First-principles data

3C-SiC (space group F-43m, cubic), C-site I (IC) | r²SCAN | QTAIM charge of the I atom with the defect in the +3 charge state -0.82 e | QTAIM charge of the I atom with the defect in the +2 charge state -0.81 e | QTAIM charge of the I atom with the defect in the +1 charge state -0.77 e